Relaxed structures from a DFT study of interstitial Na at the C core of the 30° Shockley partial in SiC (F-43m)

They can include metastable forms and reference structures, such as a clean host or a free molecule. Learned potentials proposed many of the starting structures, and made any amorphous part.

The defect in the dipole's cell (C288NaSi288, charge -3), relaxed in r2SCAN:
577
Lattice="16.4965 -15.1155 0.7512 15.6266 15.1155 -0.6638 0 0 12.3218" pbc="T T T"
C 9.608 7.227 -0.275
Si 20.341 5.348 -0.17
C 20.325 7.226 -0.174
Si 11.402 7.852 -0.191
Si 22.095 7.861 -0.228
C 11.42 9.747 -0.171
Si 13.286 2.824 -0.09
C 13.229 4.711 -0.146
C 18.576 4.715 -0.128
Si 15.006 5.337 -0.125
C 14.989 7.224 -0.135
Si 16.767 7.85 -0.13
C 16.769 9.735 -0.103
Si 13.213 10.368 -0.109
Si 18.547 10.359 -0.119
C 18.56 12.242 -0.062
C 13.256 12.259 -0.037
Si 15.052 12.895 -0.016
Si 11.72 0.293 0.063
Si 10.013 -2.285 0.244
Si 20.63 -2.189 0.178
C 10.039 -0.398 0.179
C 22.518 -5.335 0.316
C 24.319 -2.762 0.333
Si 8.264 -4.825 0.367
Si 24.309 -4.682 0.386
C 8.288 -3.006 0.367
C 6.468 -5.392 0.456
Si 4.704 -2.252 0.576
Si 26.141 -2.176 0.651
C 4.706 -0.368 0.761
C 31.65 -0.324 0.845
Si 3.024 0.308 0.778
Si 29.908 0.316 0.896
C 3.23 2.202 0.921
C 26.297 -0.286 0.951
Si 5.065 2.798 0.992
Si 26.519 2.893 1.137
C 5.1 4.7 1.061
C 26.545 4.762 1.17
Si 6.908 5.313 1.189
Si 8.71 7.867 1.24
C 7.384 -0.522 1.281
C 8.798 2.13 1.324
C 24.749 2.345 1.255
C 10.529 4.697 1.325
Si 22.994 5.385 1.285
C 22.987 7.248 1.293
Si 10.582 2.8 1.39
Si 21.271 2.843 1.398
C 15.909 4.711 1.423
C 21.236 4.726 1.362
Si 12.32 5.329 1.379
Si 17.682 5.338 1.413
C 12.304 7.223 1.362
C 17.66 7.223 1.405
Si 14.093 7.846 1.403
Si 19.435 7.85 1.379
C 14.1 9.739 1.43
C 19.432 9.729 1.401
Si 15.886 10.364 1.447
C 23.084 -0.312 1.489
Si 19.604 0.317 1.549
C 14.197 2.195 1.472
C 19.518 2.204 1.461
Si 15.964 2.824 1.471
C 15.916 12.255 1.51
Si 17.7 12.892 1.502
C 12.579 -0.332 1.623
C 17.851 -0.32 1.584
Si 9.023 0.247 1.601
Si 14.315 0.307 1.585
Si 24.721 0.525 1.591
C 14.39 -12.903 1.694
Si 16.175 -12.271 1.675
C 16.227 -10.381 1.732
Si 18.017 -9.754 1.745
Si 16.226 -4.72 1.742
C 16.18 -2.836 1.692
Si 12.635 -2.218 1.708
Si 17.949 -2.206 1.686
Si 12.69 -9.737 1.781
C 12.693 -7.859 1.8
C 18.031 -7.865 1.767
Si 14.468 -7.231 1.768
Si 19.823 -7.242 1.803
C 14.451 -5.35 1.757
C 19.812 -5.35 1.782
Si 10.903 -4.751 1.816
Si 21.6 -4.716 1.829
C 10.889 -2.878 1.78
C 21.556 -2.826 1.763
Si 23.332 -2.165 1.786
C 23.415 -7.889 1.916
Si 9.145 -7.264 1.89
C 9.144 -5.413 1.895
Si 7.382 -2.322 1.864
C 25.217 -5.334 1.963
Si 5.584 -4.765 2.018
Si 27.022 -4.732 2.11
C 5.595 -2.898 2.058
C 27.058 -2.836 2.187
Si 5.835 0.227 2.236
Si 28.873 -2.22 2.263
C 2.128 -0.329 2.28
Si 0.404 0.315 2.326
C 29.014 -0.324 2.416
Si 27.285 0.322 2.504
C 5.994 2.136 2.522
C 27.372 2.223 2.646
Si 25.66 5.387 2.734
Si 7.827 2.736 2.789
Si 23.887 2.947 2.824
C 7.815 4.661 2.757
C 23.877 4.799 2.815
Si 9.608 5.318 2.838
C 9.609 7.226 2.805
C 22.164 2.225 2.938
C 13.227 4.708 2.934
Si 20.342 5.349 2.91
C 14.989 7.224 2.945
C 20.326 7.228 2.906
Si 11.401 7.853 2.889
Si 16.768 7.851 2.95
Si 22.098 7.865 2.851
C 11.417 9.75 2.91
Si 22.219 0.331 3.038
C 11.504 2.182 2.966
C 16.862 2.197 3.023
Si 13.276 2.82 2.989
Si 18.62 2.831 2.997
C 18.577 4.715 2.952
Si 15.004 5.336 2.955
C 16.773 9.737 2.975
Si 13.21 10.368 2.973
Si 18.554 10.366 2.958
C 13.249 12.261 3.047
C 18.579 12.251 3.007
C 15.202 -0.323 3.138
C 20.488 -0.311 3.116
Si 11.63 0.294 3.122
Si 16.951 0.311 3.113
Si 15.045 12.894 3.067
C 17.043 -12.904 3.203
Si 18.847 -12.276 3.218
C 18.857 -2.835 3.249
Si 15.278 -2.206 3.223
C 9.89 -0.357 3.172
Si 13.521 -12.266 3.254
C 13.565 -10.377 3.305
C 18.9 -10.385 3.283
Si 20.702 -9.771 3.341
Si 15.344 -9.748 3.283
C 15.355 -7.863 3.305
Si 17.136 -7.233 3.304
C 11.791 -5.362 3.35
C 17.123 -5.35 3.291
Si 13.556 -4.722 3.3
Si 18.902 -4.719 3.305
C 13.521 -2.843 3.255
Si 9.97 -2.238 3.302
Si 20.627 -2.195 3.264
C 10.033 -7.867 3.415
C 20.721 -7.873 3.355
Si 11.804 -7.235 3.355
Si 22.514 -7.242 3.429
C 22.52 -5.334 3.395
Si 8.247 -4.769 3.435
C 8.24 -2.914 3.405
C 24.327 -2.753 3.409
C 6.467 -5.385 3.533
Si 24.312 -4.68 3.465
Si 4.74 -2.228 3.632
Si 26.17 -2.189 3.73
C 4.794 -0.344 3.723
Si 3.075 0.304 3.808
C 31.63 -0.324 3.934
C 26.412 -0.319 4.046
Si 29.889 0.316 3.99
Si 24.767 0.525 3.956
C 3.238 2.201 3.99
Si 5.074 2.79 4.056
C 5.103 4.699 4.132
Si 26.533 2.901 4.222
C 24.779 2.341 4.341
C 26.55 4.769 4.252
Si 6.91 5.311 4.26
Si 8.71 7.867 4.319
C 8.786 2.15 4.396
C 10.529 4.699 4.406
C 21.235 4.73 4.443
Si 22.993 5.394 4.374
C 12.305 7.224 4.442
C 22.984 7.258 4.378
C 19.515 2.205 4.542
Si 10.567 2.801 4.468
Si 21.267 2.846 4.482
C 15.907 4.71 4.503
Si 12.318 5.329 4.458
Si 17.681 5.337 4.493
C 17.659 7.222 4.485
Si 14.094 7.847 4.482
Si 19.434 7.851 4.458
C 14.103 9.739 4.509
C 19.43 9.729 4.48
Si 15.89 10.365 4.525
C 23.195 -0.276 4.595
Si 19.593 0.317 4.639
C 14.189 2.194 4.551
Si 15.958 2.821 4.551
C 15.924 12.256 4.585
Si 17.713 12.893 4.571
C 7.317 -0.472 4.717
C 12.53 -0.327 4.683
C 17.844 -0.32 4.669
Si 8.927 0.257 4.669
Si 14.285 0.306 4.655
C 14.384 -12.903 4.775
Si 16.171 -12.27 4.755
C 16.225 -10.381 4.813
Si 18.016 -9.752 4.824
C 18.032 -7.863 4.847
C 14.451 -5.349 4.841
Si 16.226 -4.72 4.824
C 10.858 -2.852 4.846
C 16.178 -2.837 4.776
C 21.574 -2.812 4.842
Si 12.611 -2.21 4.783
Si 17.946 -2.206 4.769
Si 12.694 -9.733 4.863
C 12.695 -7.856 4.884
Si 14.469 -7.23 4.851
Si 19.824 -7.237 4.881
C 19.816 -5.344 4.861
Si 10.889 -4.729 4.891
Si 21.606 -4.708 4.908
Si 23.361 -2.147 4.873
C 23.416 -7.89 4.994
Si 9.137 -7.24 4.967
C 9.127 -5.377 4.968
C 25.216 -5.333 5.043
Si 7.348 -2.247 4.956
Si 5.58 -4.756 5.094
C 5.583 -2.898 5.13
Si 27.021 -4.733 5.196
C 27.054 -2.837 5.281
C 2.156 -0.326 5.33
Si 5.79 0.255 5.271
Si 28.868 -2.214 5.352
Si 0.422 0.313 5.391
C 28.993 -0.318 5.522
Si 27.241 0.335 5.604
C 5.969 2.158 5.602
C 27.373 2.229 5.732
Si 7.808 2.743 5.85
C 7.811 4.669 5.837
Si 25.656 5.391 5.813
Si 23.893 2.908 5.893
C 23.881 4.779 5.89
Si 9.606 5.321 5.916
C 9.609 7.229 5.885
Si 22.094 7.876 5.933
C 11.501 2.187 6.044
C 22.161 2.226 6.013
C 13.227 4.71 6.014
C 18.576 4.716 6.033
Si 15.004 5.336 6.035
Si 20.341 5.352 5.991
C 14.989 7.224 6.025
C 20.325 7.231 5.987
Si 11.403 7.853 5.969
Si 16.767 7.851 6.03
C 11.422 9.748 5.99
Si 18.552 10.364 6.036
Si 22.254 0.343 6.101
C 16.858 2.196 6.103
Si 13.271 2.82 6.069
Si 18.617 2.831 6.077
C 16.772 9.737 6.055
Si 13.216 10.368 6.052
C 18.574 12.247 6.087
C 13.261 12.26 6.124
Si 15.06 12.895 6.145
C 15.182 -0.322 6.213
C 20.505 -0.305 6.179
Si 11.61 0.298 6.205
Si 16.938 0.311 6.191
C 17.048 -12.905 6.278
Si 13.522 -12.266 6.338
Si 18.851 -12.276 6.287
C 13.506 -2.838 6.331
C 18.861 -2.834 6.327
Si 15.267 -2.205 6.301
Si 20.631 -2.188 6.339
C 9.881 -0.34 6.259
C 13.566 -10.378 6.387
C 18.902 -10.385 6.36
Si 20.702 -9.766 6.411
Si 15.346 -9.749 6.364
C 15.357 -7.864 6.385
C 20.721 -7.87 6.431
Si 11.799 -7.227 6.433
Si 17.138 -7.234 6.385
C 11.781 -5.351 6.426
C 17.125 -5.35 6.371
Si 13.549 -4.717 6.378
Si 18.904 -4.718 6.385
Si 9.947 -2.219 6.384
C 10.026 -7.854 6.493
Si 22.513 -7.238 6.505
C 22.519 -5.333 6.474
Si 8.234 -4.743 6.523
Si 24.31 -4.681 6.546
C 8.216 -2.898 6.505
C 24.319 -2.761 6.493
C 6.46 -5.376 6.616
Si 4.731 -2.244 6.696
Si 26.142 -2.176 6.813
C 4.75 -0.358 6.755
Si 3.054 0.309 6.878
C 31.663 -0.324 7.011
C 26.298 -0.286 7.114
Si 29.916 0.315 7.061
C 3.233 2.205 7.068
Si 5.059 2.82 7.12
C 5.098 4.719 7.209
Si 26.52 2.894 7.297
C 26.545 4.764 7.329
Si 6.904 5.333 7.328
C 24.75 2.347 7.416
Si 22.994 5.394 7.446
Si 8.712 7.873 7.398
C 8.784 2.159 7.466
Si 10.572 2.803 7.544
C 10.529 4.702 7.487
C 21.237 4.731 7.523
Si 12.32 5.331 7.538
C 12.306 7.226 7.523
C 22.984 7.261 7.455
Si 19.434 7.853 7.539
C 23.085 -0.312 7.649
C 14.186 2.195 7.631
C 19.518 2.205 7.622
Si 15.956 2.822 7.631
Si 21.271 2.845 7.559
C 15.907 4.71 7.583
Si 17.68 5.338 7.573
C 17.659 7.223 7.566
Si 14.095 7.848 7.563
C 14.105 9.741 7.591
C 19.429 9.732 7.563
Si 15.893 10.367 7.607
C 17.849 -0.32 7.742
Si 14.278 0.307 7.737
Si 19.603 0.317 7.709
C 15.931 12.259 7.67
Si 17.724 12.893 7.657
Si 16.179 -12.273 7.834
Si 17.948 -2.207 7.845
C 12.519 -0.324 7.77
Si 8.908 0.258 7.756
Si 24.722 0.526 7.752
C 14.394 -12.904 7.855
C 16.229 -10.383 7.894
Si 18.019 -9.755 7.904
Si 12.691 -9.736 7.941
C 18.033 -7.866 7.928
Si 14.469 -7.23 7.928
C 14.45 -5.349 7.916
C 19.813 -5.35 7.942
Si 16.226 -4.721 7.902
C 10.845 -2.844 7.932
C 16.178 -2.837 7.851
C 21.557 -2.826 7.924
Si 12.602 -2.208 7.864
Si 23.333 -2.164 7.947
C 12.693 -7.857 7.959
Si 9.133 -7.23 8.049
Si 19.824 -7.241 7.961
Si 10.884 -4.721 7.972
Si 21.601 -4.716 7.989
C 7.306 -0.459 8.019
C 23.415 -7.878 8.073
C 9.117 -5.36 8.057
C 25.219 -5.33 8.123
Si 7.339 -2.239 8.075
Si 5.576 -4.75 8.177
C 5.574 -2.887 8.218
Si 5.686 0.231 8.237
Si 27.024 -4.73 8.271
C 27.061 -2.834 8.348
Si 28.877 -2.219 8.424
C 2.191 -0.325 8.431
Si 0.44 0.311 8.484
C 29.02 -0.324 8.579
Si 27.288 0.322 8.665
C 5.951 2.184 8.655
C 27.374 2.223 8.806
Si 7.829 2.842 8.877
C 7.816 4.712 8.915
Si 25.659 5.39 8.888
Si 23.887 2.949 8.983
C 23.877 4.801 8.973
Si 9.62 5.337 8.997
C 9.613 7.237 8.966
Si 11.405 7.859 9.05
Si 22.095 7.873 9.013
C 11.497 2.185 9.128
C 22.164 2.225 9.098
Si 13.272 2.82 9.15
C 13.226 4.709 9.095
C 18.577 4.716 9.112
Si 15.004 5.337 9.116
Si 20.342 5.352 9.071
C 14.99 7.225 9.106
C 20.325 7.231 9.068
Si 16.769 7.852 9.111
C 16.776 9.74 9.138
C 11.421 9.754 9.071
Si 13.214 10.371 9.134
Si 18.556 10.368 9.121
Si 22.22 0.332 9.198
C 16.861 2.197 9.181
Si 18.619 2.832 9.156
C 13.256 12.264 9.207
C 18.587 12.257 9.178
Si 15.055 12.896 9.226
C 15.195 -0.323 9.284
C 20.488 -0.312 9.275
Si 11.613 0.298 9.301
Si 16.946 0.311 9.266
C 17.053 -12.907 9.362
Si 13.525 -12.266 9.414
Si 18.853 -12.28 9.371
C 18.905 -10.388 9.443
Si 15.347 -9.749 9.443
C 13.513 -2.841 9.403
C 18.858 -2.836 9.409
Si 15.272 -2.205 9.376
Si 20.627 -2.195 9.424
C 9.858 -0.345 9.404
C 13.567 -10.378 9.464
Si 20.704 -9.765 9.496
C 15.356 -7.864 9.464
C 20.722 -7.869 9.516
Si 11.802 -7.231 9.508
Si 17.137 -7.235 9.464
C 11.787 -5.357 9.497
C 17.124 -5.351 9.45
Si 13.553 -4.72 9.454
Si 18.903 -4.72 9.465
Si 9.952 -2.225 9.484
C 10.031 -7.862 9.564
Si 22.515 -7.238 9.589
C 22.521 -5.332 9.556
Si 8.231 -4.74 9.623
Si 24.313 -4.678 9.626
C 8.202 -2.864 9.638
C 24.328 -2.752 9.57
C 6.459 -5.373 9.7
Si 4.751 -2.231 9.801
Si 26.171 -2.188 9.89
C 4.864 -0.333 9.931
Si 3.108 0.303 9.996
Na 7.155 0.698 9.953
C 31.651 -0.323 10.092
Si 29.901 0.315 10.148
Si 24.767 0.525 10.115
C 26.412 -0.319 10.205
C 3.238 2.201 10.157
Si 5.052 2.813 10.211
C 5.103 4.709 10.297
Si 26.533 2.901 10.38
C 26.551 4.768 10.407
Si 6.907 5.323 10.431
C 24.779 2.34 10.5
Si 22.992 5.39 10.533
C 22.985 7.255 10.536
Si 8.711 7.871 10.482
C 8.805 2.141 10.601
Si 10.585 2.804 10.636
Si 21.267 2.845 10.642
C 10.528 4.701 10.569
C 21.235 4.729 10.603
Si 12.321 5.331 10.62
C 12.305 7.225 10.603
C 17.659 7.223 10.647
Si 14.094 7.848 10.644
Si 19.434 7.85 10.62
C 19.429 9.73 10.647
C 14.194 2.195 10.71
C 19.514 2.205 10.702
Si 15.962 2.823 10.71
C 15.909 4.711 10.664
Si 17.682 5.337 10.654
C 14.104 9.74 10.671
Si 15.891 10.366 10.688
C 15.925 12.257 10.749
Si 17.713 12.893 10.739
C 12.563 -0.33 10.839
C 17.843 -0.32 10.824
C 23.194 -0.276 10.755
Si 14.306 0.306 10.809
Si 19.592 0.316 10.797
C 14.389 -12.904 10.936
Si 16.177 -12.273 10.916
C 16.178 -2.837 10.931
Si 12.625 -2.216 10.939
Si 17.946 -2.206 10.926
C 16.228 -10.383 10.974
Si 18.019 -9.754 10.986
Si 12.694 -9.734 11.02
C 12.694 -7.857 11.038
C 18.033 -7.865 11.008
Si 14.469 -7.23 11.008
Si 19.825 -7.239 11.044
C 14.451 -5.349 10.995
C 19.817 -5.346 11.023
Si 10.898 -4.745 11.046
Si 16.225 -4.721 10.982
C 10.874 -2.869 11.004
C 21.573 -2.813 11.004
Si 23.361 -2.147 11.034
Si 9.142 -7.257 11.12
C 9.137 -5.402 11.12
Si 21.607 -4.709 11.07
Si 9.117 0.233 11.067
C 23.416 -7.884 11.159
C 25.217 -5.331 11.205
Si 5.578 -4.763 11.265
C 5.577 -2.893 11.324
Si 7.356 -2.304 11.272
Si 27.021 -4.731 11.356
C 27.054 -2.836 11.441
Si 28.869 -2.213 11.511
C 2.172 -0.325 11.509
Si 0.43 0.312 11.557
C 28.994 -0.317 11.677
Si 5.634 0.243 11.666
Si 27.241 0.335 11.762
C 5.949 2.149 11.77
C 7.348 -0.494 11.902
C 27.372 2.229 11.891
C 7.808 4.666 12.004
C 23.881 4.774 12.049
Si 25.658 5.38 11.97
Si 7.819 2.751 12.05
Si 23.892 2.904 12.052
Si 9.607 5.32 12.081
C 11.519 2.179 12.212
C 22.16 2.224 12.174
Si 18.619 2.831 12.238
C 20.503 -0.306 12.339
Si 22.253 0.341 12.262
C 16.862 2.197 12.263
C 17.051 -12.906 12.443
C 15.198 -0.322 12.372
Si 16.948 0.311 12.351
Si 13.521 -12.266 12.497
Si 18.851 -12.278 12.457
C 13.565 -10.377 12.545
C 18.904 -10.388 12.524
Si 15.345 -9.748 12.524
C 15.355 -7.863 12.545
Si 17.136 -7.234 12.545
C 17.124 -5.35 12.53
Si 13.555 -4.723 12.537
Si 18.903 -4.719 12.546
C 13.519 -2.843 12.489
C 18.859 -2.834 12.487
Si 15.277 -2.206 12.459
Si 20.703 -9.772 12.583
C 10.031 -7.871 12.647
C 20.722 -7.874 12.598
Si 11.803 -7.237 12.59
C 11.789 -5.364 12.582
Si 22.513 -7.241 12.672
